{"formula": "the second intermediate in the aqueous cleavage of the Ge-Ge bond of Ge(OH)F2-GeH3 (a cluster model of germanium) by OH⁻", "case": "3 further explicit waters, etchant at 1 mol/L, associative path; at this point: with the bond broken and a new group on the center", "xc": "B3LYP-D4/C-PCM", "Ge-Ge distance (bond to the leaving group) [Å]": 4.186}